Computed values

Within DFT-LDA, TiIr3O8 (P2/m) (+3% uniaxial strain along [001]) is found to have a lattice constant a of 4.365 Å, a lattice constant b of 3.101 Å, a lattice constant c of 9.242 Å, a density of 9.989 g/cm³, a mean distance to the nearest neighbour of 1.954 Å and a shortest distance from Ti to its first shell of neighbours of 1.956 Å.